DFT results

| compound | space group | theory | calculated smallest valence-to-conduction band gap at the same k-point [eV] |
|---|---|---|---|
| monoclinic Zn2PbSeS3 | Cm, No. 8 | evGW@r²SCAN | 1.720 |